Calculated properties

When wz-GaN:Ca,Ta with 4.17% Ca and 2.08% Ta as percentages of all cation sites (zero pressure, single Ga₄₅Ca₂TaN₄₈ SQS realization, lowest switching path found with all atoms free to move independently, 48 f.u.) is calculated with PBEsol (remark: not checked against measurements), the energy barrier to polarisation reversal, ΔEb is 105.2 meV per formula unit. We ran r2SCAN on substitutional P on the Hf site in monoclinic HfO₂ (overall spin moment 0 μB when the defect charge is +1, 1 μB when it is 0, metastable arrangement when it is 0) (remark: one charge is never the lowest (negative U); from an extrapolated curve; such values missed their lab check) and found that its energy released on relaxing charge state 0 from the equilibrium geometry of charge state +1 to its own is 1.07 eV and its HR factor, q = 0, starting at the q = +1 geometry is 37. We ran LDA on charge-compensated Gd/Ti co-doped polar orthorhombic HfO₂ (Pca2_1) with Gd on 12.5% and Ti on 6.25% of cation sites and vacancies on 3.12% of O sites (stress-free, one Hf₂₆Gd₄Ti₂O₆₂ SQS, monodomain, 1 = long axis, 3 = polarization direction with fluorite as the nonpolar reference) (remark: not checked against measurements; the polar phase is strongly distorted) and found that its elastic stiffness constant C11 is 374 GPa, its elastic stiffness constant C22 is 399 GPa, its elastic stiffness constant C33 is 395 GPa, its elastic stiffness constant C23 is 140 GPa, its elastic stiffness constant C13 is 124 GPa and its elastic stiffness constant C12 is 158 GPa. We ran LAK on r2SCAN geometries on an O atom (bonded to 2 In, 1 Ga and 1 Zn; 2.86 Å from the defect) at an O vacancy holding one H (charge +1; as H on metal; the missing O was bonded to 2 In and 1 Ga; nearest metals Ga at 1.8 Å, In at 2.3 Å, In at 2.4 Å, Ga at 3.3 Å and Zn at 3.4 Å) in amorphous InGaZnO4 of low density (4.75 g/cm³) (remark: such values missed their lab check; a learned potential made the glass) and found that its ¹⁷O quadrupolar coupling constant C_Q is 0.91 MHz. We ran RPBE on rescaled rev-vdW-DF2 geometries on Ru in place of one N atom 2.1 Å below the TiN(100) surface (relaxed Ru position: off-site) (remark: the same calculation in rev-vdW-DF2 missed its lab check on pure metals) and found that its substitution energy (Ru taken from solid Ru, N returned to gaseous NH3 minus 3/2 H2) is 5.99 eV and its E_seg (vs. equivalent site 4.3 Å deep, negative when this site is preferred) is -0.70 eV. We ran PBEsol on m-HfO₂ (P21/c) with 25 cat.% Zr filling consecutive cation layers one by one along the polar phase's a axis (unstrained Hf₂₄Zr₈O₆₄ supercell) (remark: not checked against measurements) and found that its mean electronic dielectric constant is 5.04. We ran one-shot HSE06 on r2SCAN+rVV10 orbitals and geometries on an unsupported (100) nanosheet comprising 6 cationic layers of antipolar Pbca-ZrO₂ (planes indexed using lattice constants 10.1, 5.3, 5.1 Å, after adsorption of 1 H₂O on each face of the 27 Å² cell) (remark: not checked against measurements; sensitive to the arrangement of H; the k-mesh can miss a band edge) and found that its electron affinity from the bulk CBM, averaged over both surfaces is 2.21 eV. When wz-AlN:Zn,Si with 8.33% Zn and 8.33% Si as percentages of all cation sites ((0001) monodomain film, in-plane biaxial strain +1%, a single quasi-random Al₄₀Zn₄Si₄N₄₈ configuration) is calculated with LDA (remark: the same calculation in r2SCAN+rVV10 missed its lab check), the effective piezoelectric coefficient d33,f of a clamped film along the film normal is 5.14 pm/V. When the gas-phase reaction RhCp(CO)(PH3) → RhCp(CO) + PH3 is calculated with PBE0-D3(BJ), the Rh-P bond length to the leaving ligand in the reactant is 2.203 Å, the total WMBO to the leaving ligand is 0.70, the compliance-based force constant of the bond that breaks is 217 N/m, the q_Bader(LG), reactant (LG = leaving group) is 0.22 e and the vertical bond dissociation energy, electronic energy only is 223 kJ/mol. When the band of the symmetric Si-H stretch of SiH3 bonded to Ge (one mode per cell) at the reacting site after the step SiH3CH3(g) → SiH3* + CH3* (at the two atoms of one dimer (bare Ge and bare Ge)) on otherwise H-covered Si(001)-2×1 (2.4 nm² cell) is calculated with r2SCAN+rVV10 (remark: the product may have lower forms), the average length of the bonds undergoing the stretching vibration is 1.485 Å and the Cartesian IFC between the bonded atoms in the bond direction is 16.6 eV/Å². When InAs (F-43m) with Zn on 3.12% of the In sites (5.6×10²⁰ cm⁻³) (periodic array of neutral dopants, at the undoped r2SCAN+rVV10 lattice, no spin-orbit coupling) is calculated with TASK on r2SCAN geometries (remark: not checked against measurements), the ΔE_VBM (doped minus undoped, host cores aligned) is 0.056 eV, the spectral weight PKm(k) of the valence band edge state is 99 %, the zinc character of the valence band edge is 1.3 %, the doping-induced conduction band edge shift (aligned at the host cores) is 0.059 eV, the unfolded weight at the conduction band edge Ec is 100 % and the fraction of the conduction band edge state on zinc is 1.3 %. We ran r2SCAN+rVV10 on the band of the bend of OH bonded to Si (the highest in wavenumber of 3 such; one mode per cell) at the reacting site after the step O-H* + SiMe2(NMe2)2 → O-SiMe(NMe2)2* + CH4 on hydroxylated α-cristobalite SiO₂(101) (single silanols, 4.9 OH/nm²) (lateral cell size 1.6 nm²) (remark: such values missed their lab check in r2SCAN+rVV10; the product may have lower forms) and found that its harmonic frequency ω is 1229 cm-1 and its harmonic frequency with H replaced by D is 888 cm-1. We ran HSE06-D3(BJ)//r2SCAN+rVV10 on the reaction AlMe3 → AlMe2* + Me* (AlMe3 = trimethylaluminium) at a full inhibitor layer of acetic acid (bound by AcOH + OH* → C2H3O2* + H2O; 5.4 per nm²), less one molecule per cell, on a-Al₂O₃ with a surface OH coverage of 7.2 per nm² (lateral cell area: 1.11 nm²) (remark: not checked against measurements; one patch of a glass that a learned potential made; other bonds change too; the reference layer relaxed to a lower form; the slab has a lower form) and found that its E(adsorbed products) − E(separated reactants) is 0.19 eV. We ran optB88-vdW//rev-vdW-DF2 on decomposition of surface-bound SiF₂N(CH₃)₂ to SiFN(CH₃)₂* and F* on Ru/Si-terminated CsCl-type RuSi (110) (remark: the same calculation in rev-vdW-DF2 missed its lab check) and found that its activation energy (Ea) relative to the adsorbed reactant state is 0.89 eV. We ran PBEsol on Te diffusion along the Σ9 (221)[1-10] symmetric tilt grain boundary in fcc Ag (remark: the same calculation in r2SCAN missed its lab check; may depend on the cell's width) and found that its barrier to tellurium migration by an interstitial or interstitialcy mechanism along [11̄0] is 0.48 eV and its barrier to tellurium migration by an interstitial or interstitialcy mechanism along [114̄] is 0.68 eV. When the reaction Mo((CH3)3CN)2(N(CH3)2)2* → Mo((CH3)3CN)2(N(CH3)2)* + N(CH3)2* on Si-terminated tetragonal MoSi2(112) is calculated with harmonic transition-state theory on RPBE//rev-vdW-DF2 (remark: the saddle has no imaginary mode on a rigid slab; the barrier may be too low, as DFT didn't follow the whole path), the log10 of the forward rate constant in s⁻¹ at 200 °C is 10.6, the log10 of the forward rate constant in s⁻¹ at 300 °C is 11.0, the log10 of the forward rate constant in s⁻¹ at 400 °C is 11.3, the log10 of the reverse reaction rate per site in s⁻¹ at unit coverages and 300 °C is -5.9 and the log10 of the fraction of gas-phase collisions with the surface that lead to reaction at 300 °C is -12.5.